Calculated properties

| Crystal | Symmetry | Case | Method | Remark | Result |
|---|---|---|---|---|---|
| CaNiRuGe2 (calcium nickel ruthenium germanide) | No. 119 | neutral nitrogen interstitial defect, 25-atom supercell, referenced to the pure elements | r2SCAN+rVV10 | - | E_f 0.5 eV |
| Sc5Ti3N8 (scandium titanium nitride) | No. 166 | - | MACE-MPA-0 (machine-learned potential) | - | arithmetic mean of the Voigt and Reuss shear moduli 165.6 GPa; E_VRH 399.1 GPa; elastic tensor component C11 447.9 GPa; elastic tensor component C12 113.1 GPa; elastic tensor component C13 113.1 GPa; elastic tensor component C33 454.8 GPa |
| Sn2Si3C2Ge3 | No. 5 | indium atom occupying a tin lattice site, on 1 of 6 sublattice sites | SCAN+rVV10 | doubtful: it includes the strain energy of another functional's geometry | substitutional energy 0.3 eV |
| Nb6VPd | I4/mmm | (100) surface, 11.4 Å film | GGA-PBEsol | - | E_vac − EF 4.4 eV |
| BiIn3S6 (bismuth indium sulfide) | No. 11 | (010) face, 7.7 Å thick film | GGA-PBEsol | - | E_vac − E_CBM 4.8 eV |
| Ca2CuF8 | C2/m | - | HSE12 | - | computed energy gap 1.5 eV |
| AlInBP3 | No. 44 | (010) face, 3.7 Å thick film | GGA-PBEsol | - | IP 4.8 eV |
| Au4Al | P213 | (001) surface, 13.8 Å film | r²SCAN | - | average DOS within approximately ±0.2 eV of the Fermi level 0.304 states/eV per atom |